Computed values

Formula & Case & Functional & Remark & Result \\
\hline
amorphous In-Ga-Zn oxide (In:Ga:Zn = 5:1:3) & O atom (bonded to 4 In; 3.60 Å from the defect) at interstitial H (charge +1; as a hydroxyl; nearest metals In at 2.5 Å, In at 2.6 Å, In at 2.7 Å, In at 2.7 Å and In at 3.0 Å) & DFT (r2SCAN) & such values missed their lab check; a learned potential made the glass & ¹⁷O C_Q -2.95 MHz; η (EFG) 0.37 \\
a-InZnO (In:Zn = 1:2) & O atom (bonded to 1 In and 3 Zn at 1.99 to 2.15 Å), defect-free, quenched sample 2 & DFT (r2SCAN) & such values missed their lab check; a learned potential made the glass & ¹⁷O C_Q 2.87 MHz; η (EFG) 0.71 \\
a-InGaZnO (In:Ga:Zn = 1:1:4) & O atom (bonded to 1 Ga and 3 Zn; 3.53 Å from the defect) at interstitial H (charge -1; as a hydroxyl; nearest metals Zn at 2.3 Å, In at 2.6 Å, Ga at 2.7 Å, In at 2.8 Å and Ga at 2.8 Å) & HSE06 on r²SCAN geometries & such values missed their lab check; a learned potential made the glass; it may ionize in a larger cell; metals trap two of the electrons, and in HSE06 such forms are almost never as stable as charge +1 & ¹⁷O C_Q 1.95 MHz \\
amorphous InGaZnO$_4$ with a low mass density of 5.53 g cm⁻³ & O atom (bonded to 1 In and 3 Zn; 3.88 Å from the defect) at an O vacancy holding one H (charge -1; as H on metal; the missing O was bonded to 1 Ga and 3 Zn; nearest metals Zn at 2.0 Å, Ga at 2.2 Å, Zn at 2.5 Å, Zn at 2.5 Å and Zn at 2.7 Å) & LAK on r²SCAN geometries & such values missed their lab check; a learned potential made the glass; it may ionize in a larger cell; metals trap two of the electrons, and in HSE06 such forms are almost never as stable as charge +1 & ¹⁷O C_Q -2.60 MHz \\
a-InGaZnO (In:Ga:Zn = 10:1:1) & O atom (bonded to 4 In; 2.99 Å from the defect) (the lower in coupling of 2 such) at interstitial H (charge -1; as H on metal; nearest metals In at 1.8 Å, In at 2.1 Å, Ga at 2.9 Å, In at 3.6 Å and In at 3.7 Å) & LAK on r²SCAN geometries & such values missed their lab check; a learned potential made the glass; usually not the lowest form at this charge & ¹⁷O C_Q -1.16 MHz \\
amorphous In-Ga-Zn oxide (In:Ga:Zn = 1:3:2) & O atom (bonded to 1 In and 2 Ga at 1.84 to 2.14 Å) (the lower in coupling of 2 such), defect-free, quenched sample 5 & r²SCAN with semicore states & such values missed their lab check; a learned potential made the glass & ¹⁷O C_Q 5.92 MHz \\
a-InGaO (In:Ga = 3:1) & O atom (bonded to 2 In and 1 Ga; 3.16 Å from the defect) at an O vacancy (charge 0; the missing O was bonded to 4 In; nearest metals In at 1.8 Å, In at 2.2 Å, In at 2.3 Å, In at 2.4 Å and Ga at 3.6 Å) & DFT (r2SCAN) & such values missed their lab check; a learned potential made the glass & ¹⁷O C_Q 5.53 MHz; η (EFG) 0.66 \\
amorphous In-Ga-Zn oxide (In:Ga:Zn = 4:1:1) & O atom (bonded to 2 In and 1 Ga; 3.46 Å from the defect) at interstitial H (charge -1; as a hydroxyl; nearest metals Ga at 2.5 Å, Zn at 2.7 Å, In at 2.7 Å, Zn at 3.1 Å and In at 3.2 Å) & LAK on r²SCAN geometries & such values missed their lab check; a learned potential made the glass; it may ionize in a larger cell; metals trap two of the electrons, and in HSE06 such forms are almost never as stable as charge +1 & ¹⁷O C_Q -3.45 MHz \\
a-In$_2$O$_3$ & O atom (of a hydroxyl; neighbours In at 2.23 Å (which has 6 O), In at 2.32 Å (6 O), In at 2.33 Å (6 O); H at 0.970 Å; 0.97 Å from the defect) at interstitial H (charge +1; as a hydroxyl; nearest metals In at 2.5 Å, In at 2.6 Å, In at 2.7 Å, In at 2.8 Å and In at 3.0 Å) & DFT (r2SCAN) & such values missed their lab check; a learned potential made the glass & ¹⁷O C_Q -6.03 MHz; η (EFG) 0.29 \\
a-InGaZnO (In:Ga:Zn = 4:2:3) & O atom (bonded to 2 In, 1 Ga and 1 Zn; 3.38 Å from the defect) at an O vacancy holding one H (charge +1; as H on metal; the missing O was bonded to 3 In; nearest metals In at 2.1 Å, In at 2.2 Å, In at 2.4 Å, In at 3.1 Å and In at 3.2 Å) & HSE06 on r²SCAN geometries & such values missed their lab check; a learned potential made the glass; the sign means little, as η is near 1 & ¹⁷O C_Q 2.36 MHz \\
amorphous Ga-Zn oxide (Ga:Zn = 1:1) & O atom (bonded to 1 Ga and 2 Zn at 1.85 to 2.04 Å), defect-free, quenched sample 2 & LAK on r²SCAN geometries & such values missed their lab check; a learned potential made the glass & ¹⁷O C_Q 4.06 MHz \\
a-InZnO (In:Zn = 5:1) & O atom (bonded to 3 In at 2.07 to 2.09 Å), defect-free, quenched sample 2 & LAK on r²SCAN geometries & such values missed their lab check; a learned potential made the glass & ¹⁷O C_Q 4.13 MHz \\